At the GGA-PBEsol level, Bi diffusion in bulk fcc Cu (remark: the same calculation in r2SCAN missed its lab check) shows a migration barrier of the pair of substitutional Bi and a vacancy on Cu sites of 0.92 eV.